DFT results

Ca-Mg-Cu compound Ca3MgCu2 (space group P4/mmm, no. 123), under biaxial strain of +0.5% in the (100) plane
functional: r2SCAN+D3(BJ)
density of states within about 0.2 eV of the Fermi energy: 0.780 states/eV per atom
strain energy per atom: 0.262 meV/atom
average of the two in-plane principal stresses (tension taken as positive): 0.311 GPa